DFT results

| Compound | Space group | System | Functional | Result |
|---|---|---|---|---|
| Bi8Mo4O23(O2) | P1 | - | r2SCAN+rVV10 | formation energy -1.69 eV/atom |
| (30-32) TiTcGe surface | P-62m | - | r2SCAN meta-GGA | work function 4.22 eV |
| OsAsP | Pmn21 | start: r²SCAN | G0W0@r2SCAN | least direct gap by G0W0 from r2SCAN 1.41 eV; excess of the least direct gap over the band gap by G0W0 from r2SCAN 0.32 eV |
| (221) Ta3W5Mo4 surface | C2/m | - | r2SCAN meta-GGA | surface energy 3.24 J/m2 |